the reaction Ru(CH2)Cp(CO)2* → RuCp(CO)2* + CH2* on Ru(0001) by rev-vdW-DF2 -> length of the breaking Ru-C bond in the transition state 2.50 Å, magnitude of the TS imaginary frequency with the slab atoms held fixed 160 cm-1, Bader charge on the adsorbate in the transition state (net) -1.21 e, ZPE correction to E$_{a}$,fwd -0.03 eV